DFT results

## Hg3In3AsP2Se3 (Cm)
DFT (r2SCAN) results
mean distance from As to its 4 nearest neighbours: 2.620 Å
mean distance from P to its 4 nearest neighbours: 2.542 Å

## ordered In0.25Al0.75As0.5Sb0.5 (Cm)
hybrid DFT (HSE06) results
mean distance from As to its 4 nearest neighbours: 2.549 Å